formula & symmetry & system & theory & result \\
\hline
Ti$_2$SiBiTe$_2$ & P$\bar{4}$m2 & - & HSE06+D3(BJ) & lowest optical-branch frequency at the BZ center (negative for an imaginary mode) 78.04 cm-1 \\
PdAl$_2$ & Fm$\bar{3}$m & - & DFT (r2SCAN) & electronic density of states near the Fermi level (within about 0.2 eV) 0.367 states/eV per atom; mean carrier speed at the Fermi energy 11.09 10⁵ m/s \\
Ga5AlN3As3 & P3m1 & -2.4% biaxial strain in the (0001) plane & DFT (r2SCAN) & a-axis lattice constant 3.483 Å; c 18.21 Å; ρ 5.576 g/cm³; ⟨d$_{NN}$⟩ 2.078 Å; shortest N–neighbor distance in the first coordination shell 1.953 Å; longest N bond length in the first coordination shell 2.081 Å \\
Hf$_3$CoBi & P2$_1$/m & - & hybrid DFT (HSE06) & calculated electronic band gap 0.00 eV \\
Ge6SnSi3C6 & Pm & +1% biaxial strain in the (001) plane & TASK & hole eff. mass (directional harmonic avg.) 0.341 m0 \\
Au$_2$In$_3$Sn$_2$ & I4mm & - & DFT-PBEsol & atomic volume 22.7 Å³ per atom \\
LiAgCrO$_4$ & I$\bar{4}$ & uniaxial strain ∥ [001]: +1.2% & hybrid DFT (HSE06) & atomic volume 15.0 Å³ per atom \\
Lu$_2$Ge$_2$O$_5$ & P$\bar{3}$m1 & - & DFT-PBEsol & hole eff. mass (directional harmonic avg.) 1.570 m0 \\